formula & case & functional & remark & result \\
\hline
As dangling-bond defect (Ga2In back-bonded) in the near-interface region of the Al₂O₃/In₀.₅Ga₀.₅As(110) stack & 1.0 Å into the In0.5Ga0.5As from interface 2, the lower (110) face of In0.5Ga0.5As against Al2O3 & HISS & one site in one model; shallow levels aren't counted & stable charge with the Fermi level at the VBM of In0.5Ga0.5As 0.00 e; stable charge with the Fermi level at the CBM of In0.5Ga0.5As -1 e \\
gaseous FeCpH(CO)2 & name: dicarbonyl(cyclopentadienyl)hydridoiron & ωB97M-V without VV10//ωB97X-D3(BJ) & - & dipole moment 2.53 D \\
a-In–Ga–Zn–O with cation ratio In:Ga:Zn = 1:1:2 & O atom (bonded to 4 Zn; 3.44 Å from the defect) at interstitial H (charge -1; as H on metal; nearest metals Zn at 1.6 Å, Zn at 1.9 Å, Zn at 2.6 Å, Ga at 2.8 Å and Zn at 3.2 Å) & HSE06 on r2SCAN geometries & such values missed their lab check; a learned potential made the glass; usually not the lowest form at this charge & quadrupole coupling C_Q of ¹⁷O -2.35 MHz \\
F-terminated α-Al₂O₃(0001) (10.2 F/nm²) & reaction AlCl* + F* + SiCl4(g) → AlCl2* + SiFCl3(g) at a top Al atom (originally bonded to 3 F and 3 O), in a rebuilt form of the surface, 1.37 nm² cell & ωB97M-V//r2SCAN+rVV10 & not checked against measurements; a state may be metastable; the starting site has a lower form; the surface has many rebuilt forms, and lower ones may exist & reaction energy of the ligand's uptake -0.11 eV \\